crystal	symmetry	experiment	method	E_f [eV/atom]
monoclinic La2GeRuO8	C2	-	DFT-r2SCAN	-2.40
orthorhombic CuZrTiO5	P212121	-	DFT-r2SCAN	-2.81
monoclinic Ba(O2)3	C2/c	-	DFT-r2SCAN	-0.81
tetragonal Ca2MgPN	P4/mmm	-	DFT-r2SCAN	-1.11
orthorhombic NaGaCl4	P212121	-	r²SCAN+rVV10	-1.69
hexagonal SiO2	P6322	SiO2 (phase not stated): formation enthalpy -910.9 kJ/mol, or -3.147 eV/atom (298.15 K, solid)	DFT-r2SCAN	-3.01
Ba2Cu2HfSe5	C2/m	-	r²SCAN+rVV10	-1.51
tetragonal CoGaTeO6	P42nm	-	r²SCAN+U	-1.47